DFT results

HSE run on rhombohedral Mg2Cd3S3Se2(11-20) slab in #160, 8.3 Å film finished: E_vac − E_VBM = 6.45 eV